At the RPBE ΔSCF on r2SCAN+rVV10 geometries level, a C atom (in CH3O3S; bonded to 3 H and S) of reacted MeSO3H (split into CH3O3S (on Mo) and H (on O)) on Mo(110), with half a layer of O in threefold hollows (2×1) (coverage 0.89 per nm²) (remark: its lab check passed, but had no case like this; other products may be lower; the hole is probably overscreened in this small cell) shows a core-level C 1s binding energy (from the Fermi level, calibrated to one measured line) of 286.19 eV.
According to PBEsol ΔSCF on r2SCAN+rVV10 geometries, a C atom (bonded to 3 H and C; 3.4 Å above the adsorbate-free surface's top heavy atom) of intact adsorbed AlEt3 on pristine C54 TiSi2(001) (adsorbed at a surface density of 0.64 × 10¹⁴ per cm²) (remark: its lab check passed, but had no case like this; the thin slab distorts; the surface is metastable, as it has a lower form) has a core-level C 1s binding energy (from the Fermi level, calibrated to one measured line) of 285.02 eV.
According to HSE06 ΔSCF on r2SCAN+rVV10 geometries, a C atom (in C2H7Si; bonded to 3 H and Si; one of 2 alike) of reacted SiHMe3 (split into C2H7Si (on Al and O) and CH3 (on Al)) on clean α-Al2O3(0001) surface (adsorbed at a surface density of 0.73 × 10¹⁴ per cm²) (remark: its lab check passed, but had no case like this; other products may be lower) has a core-level C 1s binding energy (from the vacuum level of the adsorbate-free surface, calibrated to one measured line) of 289.36 eV.
According to r2SCAN ΔSCF on r2SCAN+rVV10 geometries, a C atom (bonded to 3 H and S) of intact adsorbed MeSH on bare CoSi2(111), ending in a Si-Co-Si trilayer (coverage 0.91 per nm²) (remark: its lab check passed, but had no case like this) has a core-level C 1s binding energy (from the Fermi level, calibrated to one measured line) of 284.77 eV.
According to PBEsol ΔSCF on r2SCAN+rVV10 geometries, a C atom (bonded to H and 3 C) of gaseous isobutane (isolated, in vacuum) has a core-level C 1s binding energy (from the vacuum level, calibrated to one measured line) of 290.77 eV and a core-level C 1s binding-energy shift (relative to C bonded to 4 H in gaseous CH4) of -0.07 eV.
According to r2SCAN ΔSCF on r2SCAN+rVV10 geometries, a C atom (bonded to 2 H, N and C; C-N 1.50 Å, C-C 1.52 Å) of intact adsorbed Hf(NEtMe)4 on amorphous SiO2 surface at a coverage of 4.1 OH per nm² (adsorbed at a surface density of 0.69 × 10¹⁴ per cm²) (remark: its lab check passed, but had no case like this; one small patch, and a learned potential made the glass; the surface is metastable, as it has a lower form; at best metastable, as a reacted form is lower) has a core-level C 1s binding energy (from the vacuum level of the adsorbate-free surface, calibrated to one measured line) of 291.46 eV.
At the HSE06 ΔSCF on r2SCAN+rVV10 geometries level, a C atom (in C3H9Si; bonded to 3 H and Si; C-Si 1.87 Å) of reacted SiMe3Cl (split into C3H9Si (on O) and Cl (on Hf)) on (001) facet of monoclinic-phase HfO2, fluorinated to 7.6 bridging F per nm² (adsorbed at a surface density of 0.95 × 10¹⁴ per cm²) (remark: its lab check passed, but had no case like this; one of several forms of this termination; the surface is metastable, as it has a lower form; other products may be lower) shows a core-level C 1s binding energy (from the vacuum level of the adsorbate-free surface, calibrated to one measured line) of 289.71 eV.
At the HSE06 ΔSCF on r2SCAN+rVV10 geometries level, a C atom (in CH3Al; bonded to 3 H and Al) of reacted AlHMe2 (split into CH4Al (on Si) and CH3 (on Si)) on adsorbate-free Si(100) with buckled Si-Si dimers in a p(2×2) arrangement (adsorbed at a surface density of 0.85 × 10¹⁴ per cm²) (remark: its lab check passed, but had no case like this; other products may be lower) shows a core-level C 1s binding energy (from the vacuum level of the adsorbate-free surface, calibrated to one measured line) of 288.76 eV.
According to r2SCAN ΔSCF on r2SCAN+rVV10 geometries, a C atom (bonded to 3 H and C; one of 2 alike) of intact adsorbed iPrOH on 0.25 ML O(hcp)/Ru(0001)-(2×2) (adsorbed at a surface density of 0.99 × 10¹⁴ per cm²) (remark: the hole is probably overscreened in this small cell) has a core-level C 1s binding energy (from the Fermi level, calibrated to one measured line) of 285.10 eV.
At the PBEsol ΔSCF on r2SCAN+rVV10 geometries level, a C atom (bonded to H, 2 C and Ru; one of 5 alike) of intact adsorbed (benzene)(1,3-cyclohexadiene)ruthenium on bare TiN (100) substrate (adsorbed at a surface density of 0.86 × 10¹⁴ per cm²) (remark: its lab check passed, but had no case like this; partly dissociated, with a bond stretched by over 18%) shows a core-level C 1s binding energy (from the Fermi level, calibrated to one measured line) of 284.58 eV.
At the RPBE ΔSCF on r2SCAN+rVV10 geometries level, a C atom (in C6H15O3Si; bonded to 3 H and C; 2.7 Å above the adsorbate-free surface's top heavy atom) of reacted Si(OEt)4 (split into C6H15O3Si (on Ir and O) and C2H5O (on Ir)) on Ir(111), with a quarter layer of O in fcc hollows (2×2) (coverage 0.98 per nm²) (remark: its lab check passed, but had no case like this; other products may be lower) shows a core-level C 1s binding energy (from the Fermi level, calibrated to one measured line) of 284.20 eV.
At the PBEsol ΔSCF on r2SCAN+rVV10 geometries level, a C atom (in C7H9Ru; bonded to H, 2 C and Ru; one of 4 alike) of the adsorbed product of the step N-H* + Ru(EtCp)2 → N-Ru(EtCp)* + EtCpH on β-Si3N4(0001) with 6.0 NH2 and 6.0 NH per nm² (coverage 0.67 per nm²) (remark: its lab check passed, but had no case like this; the product may have lower forms) shows a core-level C 1s binding energy (from the vacuum level of the adsorbate-free surface, calibrated to one measured line) of 288.68 eV.